[r2SCAN] AlN, complex of a Hf substitutional on Al and a Mg substitutional on Al (Hf_Al–Mg_Al), charge 0, atom: Hf with 5 N at 1.98 to 2.92 Å, part of the defect: Bader charge of Hf (ground state) = 2.22 e
[r2SCAN] HfSiO₄ (I4₁/amd), complex of a N substitutional on O and a P substitutional on Si (N_O–P_Si), charge 0, atom: Hf with 1 N at 2.11 Å and 7 O at 2.12 to 2.30 Å, 2.1 Å from the defect: Bader charge of Hf (ground state) = 2.70 e, change in the Bader charge of Hf (from the perfect crystal) = -0.04 e
[r²SCAN on r²SCAN+rVV10 geometries] Ge(100)-(2×1), with one OH and one H on each dimer, and every OH on the same side of the row, Hf atom (in C11H24HfN3; bonded to 3 N and 5 C, and to O of the surface) of reacted HfCp(NMe2)3 (turned into C11H24HfN3 (with H from the slab, on O)), coverage 0.78 per nm² (remark: other products may be lower): Bader charge of Hf (ground state) = 2.38 e, Bader charge of Hf (with the core hole, counting its charge) = 2.36 e, adsorbate's gain of Bader electrons with the core hole (which overstates the charge transfer) = 0.26
[r²SCAN on r²SCAN+rVV10 geometries] hydroxyl-covered monoclinic HfO₂(-111) with OH densities of 2.3 nm⁻² (terminal) and 2.3 nm⁻² (bridging), surface Hf atom (bonded to 6 O, and to I of the adsorbate; 1.9 Å below the adsorbate-free surface's top heavy atom) beside intact adsorbed HI, adsorbed at a surface density of 0.76 × 10¹⁴ per cm² (remark: at best metastable, as a reacted form is lower): Bader charge of Hf (ground state) = 2.62 e, Bader charge of Hf (with the core hole, counting its charge) = 2.73 e
[r²SCAN+rVV10] one Hf atom on free-standing single-layer h-BN with an SW (55-77) defect, adsorbed from below (remark: the atom heals the defect): Bader charge of Hf = 0.72 e, Hirshfeld moment of Hf = 0.09 μB, net spin moment = 0.0 μB, shortest Hf-N distance = 2.24 Å, shortest Hf-B distance = 2.27 Å
[r2SCAN] TaN (P-6m2), vacancy-mediated migration of Hf, replacing tantalum, with a tantalum-site vacancy as its partner: Bader charge of Hf (at the transition state) = 1.94 e, magnetic moment of Hf (at the transition state) = 0.09 μB, relaxation volume (at the transition state) = 0.8 Å³, shortest Hf-N distance (at the transition state) = 2.21 Å, shortest Hf-Ta distance (at the transition state) = 2.86 Å
[r2SCAN] HfZrO₄ (Pc), complex of a C substitutional on O and a Ta substitutional on Hf (C_O–Ta_Hf), polar orthorhombic phase, Hf and Zr in alternate (001) planes, charge -1, on the O site with 2 Hf at 2.12 to 2.24 Å and 2 Zr at 2.15 to 2.26 Å, atom: Hf with 6 O at 2.12 to 2.27 Å and 1 C at 2.22 Å, 2.2 Å from the defect: Bader charge of Hf (ground state) = 2.57 e, change in the Bader charge of Hf (from the perfect crystal) = -0.09 e
[r2SCAN] hexagonal La₂O₃, complex of a Hf substitutional on La and a Hf substitutional on La (Hf_La–Hf_La), charge +2, on the O site with 4 La at 2.37 to 2.45 Å, atom: Hf with 6 O at 2.07 to 2.22 Å, part of the defect: Bader charge of Hf (ground state) = 2.59 e